DFT (PBEsol) gives CaNi2Ge2 (space group I4/mmm, tetragonal) a bulk elastic modulus of 99 GPa.